We ran r2SCAN+rVV10 on trigonal V$_2$Ni$_2$O$_7$ (space group P$\bar{3}$1m) and found that its calculated min. direct gap is 2.01 eV. We ran hybrid DFT (HSE06) on orthorhombic CuNI (space group Pnnm) and found that its calculated min. direct gap is 2.90 eV.